{"compound": "P₃Sc₄Se", "space_group": "Pm3̄m", "method": "BEEF-vdW", "calculated band gap [eV]": 0.00}